First-principles data

| Crystal | Symmetry | Case | Theory | Remark | Result |
|---|---|---|---|---|---|
| MnFe2Pt2Pd5 | P4mm | -2.4% biaxial strain in the (001) plane, other dimensions held | SevenNet-0 (machine-learned potential) | - | total energy per atom referenced to zero strain 19.75 meV/atom; average in-plane stress (σ<sub>xx</sub> + σ<sub>yy</sub>)/2 (tensile > 0) -10.67 GPa |
| ZnSiO<sub>3</sub> ilmenite | - | +2% biaxial strain in the (10-10) plane | r²SCAN | - | total energy per atom referenced to zero strain 6.973 meV/atom; average in-plane stress (σ<sub>xx</sub> + σ<sub>yy</sub>)/2 (tensile > 0) 6.022 GPa |
| Pb<sub>4</sub>Sn<sub>3</sub>S<sub>6</sub>Se | Cm, no. 8 | +2% uniaxial strain along [010] | SG4 | - | total energy per atom referenced to zero strain 1.777 meV/atom; stress along the uniaxial loading direction (positive for tension) 1.159 GPa |
| Ba2Ga3Al4Ge | P-4m2 | +3% biaxial strain in the (001) plane | HSE | doubtful | total energy per atom referenced to zero strain 13.38 meV/atom |